{"formula": "MgO", "case": "zinc-for-magnesium substitution (ZnMg), charge +1, spin 1/2, about D2h symmetry, nucleus: Mg with 6 O at 2.07 to 2.13 Å, 2.13 Å from the atom with the most spin, mean of 4 alike", "xc": "DD-PBE0 on HSE06 geometries", "remark": "the isotropic part lacks core polarization", "²⁵Mg isotropic hyperfine coupling constant [MHz]": 1.15, "axial component b of the ²⁵Mg hyperfine tensor (A_∥ = A_iso + 2b) [MHz]": 0.07}